Q: What does RPBE//r²SCAN+rVV10 give for the reaction O-H* + ZrCl4 → O-ZrCl3* + HCl (first ligand exchange) on hydroxylated alpha-Al<sub>2</sub>O<sub>3</sub> (0001) surface with 15.3 bridging OH groups per square nanometre (periodic surface cell, 1.37 nm²) (remark: r2SCAN+rVV10 missed its lab check on barriers; other bonds change too)?
A: The reverse barrier from the adsorbed products is 0.97 eV.

Q: What does HISS give for missing O atom near the interface of a Si<sub>4</sub>O<sub>5</sub>N<sub>2</sub> film on Si(001) (0.3 Å into the amorphous Si4O5N2 from interface 1, total charge 0, reaction: Si-Si + HF → Si-F + H-Si) (remark: one path at one site in one model; not checked against measurements)?
A: The reverse reaction barrier is 3.09 eV.

Task: estimate the ωB97M-V//r²SCAN+rVV10 result for the reaction BH2* + H* → BH* + H2(g) (elimination from an adsorbed fragment; the group's H leaves with the other site's H) at the two atoms of one dimer (Si-BH2 and Si-H) on H-terminated Si(001)-(2×1) except at the reaction site (periodic surface cell, 2.36 nm²) (remark: not checked against measurements; the path's product lies well above the lowest).
Answer: reverse barrier from the adsorbed products 0.82 eV

Task: estimate the r²SCAN result for a Si dangling bond (backed by three Si, a centre of the Pb family) near the interface of SiO<sub>2</sub> on Si(110) (0.9 Å into the Si from interface 1, total charge 0, reaction: Si• + NH3 → Si-NH2 + H) (remark: one path at one site in one model; the released atom ends up bonded, not free; an end point may not be fully relaxed; more than one step, with one saddle converged; not checked against measurements).
Answer: reverse reaction barrier 0.60 eV

Task: estimate the HSE06-D3(BJ)//r²SCAN+rVV10 with a ωB97M-V cluster correction result for the etch step (*Si)SiCl3 + HCl(g) → *SiH + SiCl4(g) (HCl breaking the last Si-Si back bond; once the site has reacted with 2 Cl2) on (100)-(2×1) Si<sub>0.5</sub>Ge<sub>0.5</sub> with one Cl on each dimer atom (1.22 nm^2 surface supercell) (remark: r2SCAN+rVV10 missed its lab check on barriers; a barrierless path may exist; a higher saddle may lie on the way; includes the strain of a crowded layer; one random arrangement of the alloy; other bonds change too; the saddle covers only a later part of the step; the saddle covers only part of the step).
Answer: reverse barrier from the adsorbed products 3.07 eV

Q: What does HISS give for a regular Si-O bond near the interface of HfO2/SiO2 on Si0.75Ge0.25(001) strained to Si (0.5 Å into the amorphous SiO2 from interface 1, the upper (001) face of Si0.75Ge0.25 against SiO2, total charge 0, reaction: Si-O + H2O → Si-OH + H-O) (remark: one path at one site in one model; may include a change elsewhere in the stack; the end differs between HSE06 and r2SCAN; not checked against measurements)?
A: The reverse reaction barrier is 1.21 eV and the reaction energy, ΔE is 1.63 eV.

Task: estimate the rev-vdW-DF2//r²SCAN+rVV10 result for the etch step (*O)SiF3 + HBr(g) → *OH + SiBrF3(g) (HBr breaking the last Si-O back bond; once the site has reacted with 2 HF) on α-cristobalite SiO2(101) with 4.9 single silanols per nm² (1.63 nm² cell) (remark: r2SCAN+rVV10 missed its lab check on barriers; a higher saddle may lie on the way; the saddle covers only a later part of the step; the saddle covers only part of the step).
Answer: reverse barrier from the adsorbed products 0.90 eV

Q: What does r²SCAN give for a C DB (C3≡C•, central C on a top-layer Si site) near the SiO<sub>2</sub>/4H-SiC interface (polar faces, model 4) (0.9 Å into the 4H-SiC from interface 1, the Si face, (0001), of 4H-SiC against SiO2, total charge 0, reaction: C-H → bare C + H in a nearby bond) (remark: one path at one site in one model; the products have a lower arrangement; the same calculation in HSE06 missed its lab check)?
A: The reverse reaction barrier is 1.04 eV and the reaction energy, ΔE is 3.53 eV.

Task: estimate the HSE06 result for a regular O atom near the interface of amorphous Al2O3 on ZnO(11-20) (1.3 Å into the amorphous Al2O3 from interface 2, total charge +1, reaction: O-H → H on another O, sought towards the channel's middle) (remark: one path at one site in one model; not checked against measurements).
Answer: reverse reaction barrier 0.54 eV

Task: estimate the RPBE//r²SCAN+rVV10 result for the reaction O-H* + SiMe3(NMe2) → O-SiMe3* + HNMe2 (first ligand exchange) on hydroxylated monoclinic HfO2(-111), with 2.3 terminal OH, 2.3 bridging OH and 2.3 H2O per nm² (slab area 1.31 nm² per cell) (remark: r2SCAN+rVV10 missed its lab check on barriers; a higher saddle may lie on the way; a lower path may exist; the by-product is still bonded).
Answer: reverse barrier from the adsorbed products -0.20 eV

Q: What does HISS give for V_O near the interface of SiO<sub>2</sub> on Si<sub>0.75</sub>Ge<sub>0.25</sub>(001), Si<sub>0.75</sub>Ge<sub>0.25</sub> lattice-matched in plane to Si (2.0 Å into the amorphous SiO2 from interface 1, total charge 0, reaction: Si-Si + H2 → Si-H + H-Si) (remark: one path at one site in one model; may include a change elsewhere in the stack; not checked against measurements)?
A: The reverse reaction barrier is 2.78 eV.

Task: estimate the r²SCAN+rVV10 result for O-vacancy defect near the interface of an amorphous HfO<sub>2</sub> film on amorphous In<sub>3</sub>GaZn<sub>2</sub>O<sub>8</sub> (2.9 Å into the amorphous In3GaZn2O8 from interface 1, total charge 0, reaction: the O vacancy + H2 → 2 H on its cations) (remark: one path at one site in one model; not checked against measurements).
Answer: reverse reaction barrier 1.14 eV

Q: What does rev-vdW-DF2//r²SCAN+rVV10 give for the reaction N-H* + N-Si(SiCl3)Cl2* → (N)2Si(SiCl3)Cl* + HCl (later ligand exchange; following N-H* + Si2Cl6 → N-Si(SiCl3)Cl2* + HCl; the grafted Si is bonded to one NH of the surface; SiCl3 = trichlorosilyl) on β-Si<sub>3</sub>N<sub>4</sub>(0001), surface coverage 6.0 NH<sub>2</sub> nm⁻² and 6.0 NH nm⁻² (periodic surface cell, 1.50 nm²) (remark: r2SCAN+rVV10 missed its lab check on barriers; may be largely strain; other bonds change too; the saddle may be that of another motion)?
A: The reverse barrier from the adsorbed products is 0.81 eV and the overall energy barrier including desorption (largest rise from any state to a later one) is 1.76 eV.

Task: estimate the r²SCAN result for a Si dangling bond (backed by two Si and one Ge, a model of the Pb1 centre) near the interface of SiO<sub>2</sub> on biaxially strained Si<sub>0.5</sub>Ge<sub>0.5</sub>(001) (in-plane lattice constant of Si) (1.0 Å into the Si0.5Ge0.5 from interface 1, total charge +1, reaction: Si-H → bare Si + H in a nearby bond) (remark: one path at one site in one model; the same calculation in HSE06 missed its lab check).
Answer: reverse reaction barrier 0.60 eV

Q: What does HSE06 give for an O vacancy near the interface of HfO<sub>2</sub>/SiO<sub>2</sub> on the Si(001) substrate (0.3 Å into the Si from interface 1, the upper (001) face of Si against SiO2, total charge +1, reaction: Si-H-Si → Si-Si + H on a nearby anion) (remark: one path at one site in one model; the products have a lower arrangement; not checked against measurements)?
A: The reverse reaction barrier is 1.45 eV and the reaction energy, ΔE is 0.72 eV.

Task: estimate the r²SCAN+rVV10 result for a regular Si-O bond near the interface of amorphous SiO2 on amorphous InGaZnO4 (0.1 Å into the amorphous InGaZnO4 from interface 2, total charge 0, reaction: Si-O + H2 → Si-H + H-O) (remark: one path at one site in one model; an end point may not be fully relaxed; more than one step, with one saddle converged; the path dips below its end; the products have a lower arrangement; not checked against measurements).
Answer: reverse reaction barrier 0.53 eV

Q: What does RPBE//r²SCAN+rVV10 give for the etch step CH3F(g) → CH3 (on 1 Si) + F (on 1 Si) (CH3F breaking its C-F bond) on bare 4H-SiC(11-20) (1.07 nm^2 surface supercell) (remark: not checked against measurements; a lower path may exist; a spin crossing wasn't calculated; its electronic state is in doubt)?
A: The activation energy of the reverse reaction is 2.70 eV.

Q: What does r²SCAN give for O-vacancy defect near the interface of an amorphous HfO<sub>2</sub> film on amorphous InGa<sub>3</sub>Zn<sub>2</sub>O<sub>8</sub> (0.1 Å into the amorphous HfO2 from interface 2, total charge +2, reaction: H in the O vacancy + H on a nearby anion → the vacancy + H2) (remark: one path at one site in one model; not checked against measurements)?
A: The reverse reaction barrier is 0.22 eV.

Q: What does r²SCAN give for O-vacancy defect near the interface of an amorphous HfO<sub>2</sub> film on amorphous InGaZnO<sub>4</sub> (0.5 Å into the amorphous InGaZnO4 from interface 2, total charge +2, reaction: H in the O vacancy + H on a nearby anion → the vacancy + H2) (remark: one path at one site in one model; not checked against measurements)?
A: The reverse reaction barrier is 0.24 eV.

Task: estimate the LC-ωPBE result for the As_2O≡Ga• defect near the interface of Al<sub>2</sub>O<sub>3</sub> on cation-ended In<sub>0.5</sub>Ga<sub>0.5</sub>As(001) (0.5 Å into the In0.5Ga0.5As from interface 2, the lower cation-terminated (001) face of In0.5Ga0.5As against Al2O3, total charge 0, reaction: Ga• + H2 → Ga-H + H) (remark: one path at one site in one model; the released atom ends up bonded, not free; not checked against measurements).
Answer: reverse reaction barrier 0.30 eV

Q: What does rev-vdW-DF2//r²SCAN+rVV10 give for the etch step *RuO2F + *F → RuO2F2(g) (the Ru is an adatom, and takes F from the terrace) on Ru(0001) with 1.0 F/nm² on the terrace (1.01 nm^2 surface supercell) (remark: not checked against measurements; a higher saddle may lie on the way; a structure isn't fully relaxed; its electronic state is in doubt)?
A: The reverse barrier from the adsorbed products is 0.11 eV.

Task: estimate the r²SCAN result for vacant N site near the boundary between Al<sub>2</sub>O<sub>3</sub> and Al<sub>0.25</sub>Ga<sub>0.75</sub>N(0001) (1.5 Å into the Al0.25Ga0.75N from interface 1, the Ga face, (0001), of Al0.25Ga0.75N against Al2O3, total charge +1, reaction: the N vacancy + H2 → 2 H on its cations) (remark: one path at one site in one model; the H2 is bound to the site; not checked against measurements).
Answer: reverse reaction barrier 1.77 eV

Task: estimate the HISS result for O-vacancy defect near the interface of an amorphous Al<sub>2</sub>O<sub>3</sub> film on amorphous InGaZn<sub>4</sub>O<sub>7</sub> (6.4 Å into the amorphous InGaZn4O7 from interface 1, total charge +1, reaction: H in the O vacancy → the vacancy + H on a nearby anion) (remark: one path at one site in one model; the products have a lower arrangement; not checked against measurements).
Answer: reverse reaction barrier 1.25 eV and reaction energy, ΔE -0.15 eV

Q: What does HSE06 give for a threefold-coordinated C atom with one dangling bond and three Si neighbours, near the interface between Al<sub>2</sub>O<sub>3</sub> and 4H-SiC(0001) (1.0 Å into the 4H-SiC from interface 2, the C face, (000-1), of 4H-SiC against Al2O3, total charge +1, reaction: C-H → bare C + H in a nearby bond) (remark: one path at one site in one model; the products have a lower arrangement; this method missed its lab check)?
A: The reverse reaction barrier is 1.91 eV and the reaction energy, ΔE is 0.91 eV.